We ran vdW-DF-C09 on the (001) surface of YScIr (Pnma) (12.8 Å film) and found that its electron work function is 2.4 eV.

When the In7Mg2 (0001) surface (P-31m) (21.9 Å slab) is calculated with WC, the calculated Eg is 0.0 eV.

We ran HSE06 on a neutral vacant S site (Va_S) (site 1 of 3) in Ba2S4V (P2_1/m) (28-atom host supercell) and found that its density of states within about 0.4 eV of the Fermi energy is 0.022 states/eV per atom, its spin polarisation in the vicinity of the Fermi level is 99.88 %, its total spin moment ms of the cell is 6 μB and its highest spin magnetic moment among all atomic sites is 1.693 μB.

When the Nb3Pd2 (101) surface (I4/mmm) (5.5 Å slab) is calculated with HISS, the calculated Eg is 0.0 eV.